Calculated properties

As on B's site next to interstitial H in cubic BAs (F-43m) (charge +1, atom: As with 3 B at 2.04 to 2.06 Å and 1 As at 2.35 Å, bonded to the defect's own As) was studied in r²SCAN ΔSCF (remark: such values missed their lab check; one k-point can split like atoms by about 0.3 eV), where its core-level As 3d binding-energy shift (relative to the perfect crystal) equals 0.80 eV, its initial-state part of the As 3d shift (relative to the perfect crystal) equals 0.92 eV and its final-state (screening) part of the As 3d shift (relative to the perfect crystal) equals -0.12 eV.
As on Si's site next to Cl on C's site in 4H-SiC (P63mc) (4H polytype, charge 0, on the Si site with 4 C at 1.89 to 1.90 Å and the C site with 4 Si at 1.88 to 1.90 Å, atom: As with 3 C at 1.91 to 1.92 Å and 3 Si at 2.52 Å, part of the defect) was studied in r²SCAN ΔSCF (remark: such values missed their lab check; less sure, as charge may have moved towards the hole), where its core-level As 3d binding-energy shift (relative to As on Si's site at charge +1) equals -1.78 eV and its final-state (screening) part of the As 3d shift (relative to As on Si's site at charge +1) equals -0.15 eV.